Simulation summary

r²SCAN+U+rVV10 gives Rb3CuHg2Cl9 (C2/m, monoclinic) an electric field gradient (EFG) Vzz at mercury nuclei of -16.2 ×10²¹ V/m² and an asymmetry parameter of the electric field gradient at Hg of 0.19.
DFT-r2SCAN predicts that MnAu (P4/mmm, tetragonal) has an abs(CQ) for Au of 75.3 MHz and a highest zero-field quadrupole resonance frequency of the Au nuclei of 37.7 MHz.